We ran LAK on r²SCAN geometries on an O atom (bonded to 1 In, 1 Ga and 1 Zn; 3.51 Å from the defect) at an O vacancy (charge +2; the missing O was bonded to 2 In and 1 Ga; nearest metals In at 2.3 Å, In at 2.5 Å, Ga at 3.0 Å, In at 3.2 Å and Ga at 3.4 Å) in amorphous form of InGaZnO4 (remark: such values missed their lab check; a learned potential made the glass) and found that its ¹⁷O QCC (C_Q) is 4.66 MHz.